Computed values

r²SCAN run on Cs3RhF6 (cesium rhodium fluoride) (space group C2/m, No. 12), under uniaxial strain of +1% in the [010] direction finished: longest Rh–X distance (X = first-shell neighbor) = 1.995 Å, mean transverse normal strain = -0.366 %
r²SCAN run on Co-Rh-Ni-Al compound Co2RhNi2Al5 (space group Amm2, No. 38), (010) in-plane biaxial strain of +0.5% finished: longest Rh–X distance (X = first-shell neighbor) = 2.907 Å, ε_⊥ (normal to the (010) plane) = -0.297 %
r²SCAN run on Rh-Pt compound Rh3Pt4 (space group Immm, No. 71), under uniaxial strain of +2.4% in the [001] direction finished: longest Rh–X distance (X = first-shell neighbor) = 2.874 Å, mean transverse normal strain = -0.835 %
r²SCAN run on Sc-Co-Rh-Pt compound Sc3CoRh2Pt6 (space group C2/m, No. 12), (001) in-plane biaxial strain of -3.6% finished: longest Rh–X distance (X = first-shell neighbor) = 2.857 Å, ε_⊥ (normal to the (001) plane) = 2.356 %
GGA-PBEsol run on Ru-Rh-Co compound RuRhCo6 (space group Pmm2, No. 25) finished: longest Rh–X distance (X = first-shell neighbor) = 2.555 Å
r²SCAN run on HfRhP (hafnium rhodium phosphide) (space group Pnma, No. 62), (001) in-plane biaxial strain of -1.5% finished: longest Rh–X distance (X = first-shell neighbor) = 3.052 Å, ε_⊥ (normal to the (001) plane) = 1.196 %
GGA-PBEsol run on Rh-Co compound Rh3Co13 (space group Cmm2, No. 35), (010) in-plane biaxial strain of -1% finished: longest Rh–X distance (X = first-shell neighbor) = 2.604 Å, ε_⊥ (normal to the (010) plane) = 0.674 %
r²SCAN run on Ta-Mo-Rh compound TaMoRh8 (space group Cmmm, No. 65), (001) in-plane biaxial strain of -2% finished: longest Rh–X distance (X = first-shell neighbor) = 2.743 Å, ε_⊥ (normal to the (001) plane) = 2.208 %